Formula	System	Functional	Remark	log10(k_Eyring/s⁻¹) per bond at 80 °C with 1 mol/L etchant
aqueous cleavage of the Ge-O bond of Ge(OH)3-OSiH3 (a cluster model of SiGe's oxide) by oxalic acid	extra explicit waters: 3, etchant: 1 M, mechanism: associative	PBE0-D3(BJ)/SMD//B3LYP-D4	this method missed its lab check; the change with temperature is unreliable	3.3
Si-Br cleavage reaction between the OH⁻ anion and halogen-etched silicon in aqueous media (cluster model: Si(SiH3)3-Br)	microsolvated by 4 additional H2O, c(etchant) = 1 mol/L, direct path without an adduct	LC-ωPBE-D3(BJ)/SMD//B3LYP-D4	this method missed its lab check; the change with temperature is unreliable; rough, as its top isn't a saddle	6.4